Computed values

L12 LuAl3 (Pm-3m), +1% biaxial strain in the (001) plane by PBEsol → N(E) within ~0.2 eV of E<sub>F</sub> 0.350 states/eV per atom, strain energy per atom 1.824 meV atom⁻¹, average in-plane stress (σ<sub>xx</sub> + σ<sub>yy</sub>)/2 (tensile > 0) 1.749 GPa
Cu<sub>3</sub>Au<sub>3</sub>Sn<sub>2</sub> (Amm2) by WC → N(E) within ~0.2 eV of E<sub>F</sub> 0.267 states/eV per atom
Ti<sub>3</sub>Co<sub>3</sub>SnSi<sub>2</sub> (P-62m), using the Ti<sub>3</sub>Co<sub>3</sub>GeSi<sub>2</sub> cell parameters by optB86b-vdW → N(E) within ~0.2 eV of E<sub>F</sub> 0.746 states/eV per atom
FeCoSi<sub>4</sub> (R-3m) by rev-vdW-DF2 → N(E) within ~0.2 eV of E<sub>F</sub> 0.601 states/eV per atom